DFT results

amorphous Ga-Zn oxide (Ga:Zn = 1:1), O atom (bonded to 2 Ga and 1 Zn; 3.44 Å from the defect) at an O vacancy (charge +2; the missing O was bonded to 1 Ga and 2 Zn; nearest metals Ga at 1.8 Å, Zn at 2.1 Å, Zn at 2.2 Å, Ga at 3.2 Å and Zn at 3.5 Å)
functional: LAK on r2SCAN geometries
remark: such values missed their lab check; a learned potential made the glass
¹⁷O quadrupolar coupling constant C_Q: 4.54 MHz

non-crystalline In-Ga oxide of metal composition In:Ga = 3:1, O atom (bonded to 4 In; 3.37 Å from the defect) at interstitial H (charge -1; as a hydroxyl; nearest metals Ga at 2.5 Å, Ga at 2.5 Å, In at 2.5 Å, In at 2.6 Å and In at 2.7 Å)
functional: r²SCAN
remark: such values missed their lab check; a learned potential made the glass; metals trap two of the electrons, and in HSE06 such forms are almost never as stable as charge +1
¹⁷O quadrupolar coupling constant C_Q: -1.68 MHz
asymmetry parameter of the nuclear quadrupole interaction: 0.62